r²SCAN gives the (11-20) surface of KO3Br in R3m (8.9 Å film) an E_vac − E_CBM of 2.1 eV. r²SCAN gives the (11-20) surface of wurtzite AlP in P63mc (7.8 Å film) an E_vac − E_CBM of 3.9 eV.